Computed values

| crystal | space group | system | functional | shortest Zn–O bond length, q = 0 [angstrom] | Zn displacement from the ideal lattice site, charge state 0 [angstrom] |
|---|---|---|---|---|---|
| cubic SrTiO3 | Pm-3m | Zn on Ti's site | DFT-HSE06 | 1.98 | 0.10 |